HISS gives Sr2CN2F2(11-20) surface (P-3m1) (slab thickness = 10.0 Å) a calculated direct gap Eg,dir of 4.198 eV. rVV10 predicts that ordered AlP0.2As0.2Sb0.6(11-20) surface (R3m) (slab thickness = 8.4 Å) has a calculated direct gap Eg,dir of 1.216 eV. HSE06 predicts that a (11-20)-oriented film of HgAsP (approximately 9 Å thick, indexed in the unit cell of the ordered structure) has a calculated direct gap Eg,dir of 0.523 eV. HSE06 gives ordered LiBr0.5I0.5 (Cm) a calculated direct gap Eg,dir of 5.308 eV.